DFT results

Ti2N (#136), interstitial Co (Co_i) diffusion
functional: optB86b-vdW on r²SCAN geometries
remark: not checked against measurements
migration energy along [001]: 0.43 eV
barrier to long-range 3D migration: 2.48 eV
solution energy at the highest saddle point, relative to bulk Co: 2.97 eV

TiAl3 (#139), vacancy-assisted Au migration, occupying the Al lattice site, associated with a missing Al atom
functional: optB86b-vdW on r²SCAN geometries
remark: not checked against measurements; activation energies built on it missed their lab check
Em in the (001) plane: 1.31 eV
upper-bound activation energy for migration in three dimensions: 1.88 eV
highest saddle-point energy for solute jumps, relative to the most stable solute–vacancy pair: 1.31 eV

atomic Ni adsorbed on the Al/Ni-terminated (211) facet of NiAl (structure type CsCl), ideal bulk termination
functional: RPBE
remark: the same calculation in r2SCAN missed its lab check on pure metals' adatoms; its lowest form is Ni on Al's site plus Al adatom
migration barrier along [01-1]: 0.91 eV
activation energy Q for [01-1] diffusion, formation plus migration, at exact stoichiometry and 300 °C: 1.49 eV
ETS − E(lowest metastable state) on the migration path along [01-1]: 0.77 eV
transition state energy ETS along [01-1] with the unreconstructed defect as the energy zero: 0.85 eV
diffusion barrier Em perpendicular to [01-1]: 0.62 eV
ΔEf + ΔEm for diffusive transport perpendicular to [01-1], stoichiometric crystal at 300 °C: 1.20 eV

CaF2-type CoSi2, V_Co-mediated Ru_Co diffusion, path: the lowest for long-range travel
functional: r2SCAN meta-GGA
remark: not checked against measurements
migration barrier: 2.40 eV

2H-AlN, V_N-mediated C_N diffusion, path: the lowest for long-range travel within one plane, charge 0
functional: r2SCAN meta-GGA
remark: not checked against measurements
migration barrier: 4.98 eV